Computed values

Compound & Symmetry & Method & Interband ε2 (3 eV) & Interband ε2 (5 eV) \\
\hline
ScRhBi & F-43m, No. 216 & r²SCAN & 14 & 13 \\